formula, symmetry, theory, remark, result
Ti5MnIr6, P2/m, PBEsol, not the ground state, lowest optical phonon frequency at Γ (imaginary shown as negative) 52.77 cm⁻¹
Cu1 Ta1, #129, PBEsol, without LO-TO splitting, highest-frequency Γ mode without LO–TO splitting 234 cm⁻¹